Computed values

Br in I4/mmm | HSE06+D3(BJ) (remark: doubtful: it includes the strain energy of another functional's geometry) | energy relative to the Cmce phase 295.8 meV per atom
CS2 in P-3m1 | RPA@r2SCAN | energy relative to the Cmce phase 1271 meV per atom